Q: What does PBEsol give for Si: the Si(001) surface with 2 Cl and 2 H added, structure ad0781?
A: The energy referenced to the starting point is -1.59 eV.